Q: What does r²SCAN with the RPA's correction give for ScZr2Sn [P4/mmm]?
A: The average vacancy-set energy with RPA correction is 1.85 eV.

Q: What does r²SCAN with the RPA's correction give for Co [Fm-3m]?
A: The average vacancy-set energy with RPA correction is 1.71 eV.

Task: estimate the r²SCAN with the RPA's correction result for B2 MgAg [Pm-3m].
Answer: average vacancy-set energy with RPA correction 1.04 eV

Q: What does r²SCAN with the RPA's correction give for Rh2AlGe2 [P-3m1]?
A: The average vacancy-set energy with RPA correction is 1.41 eV.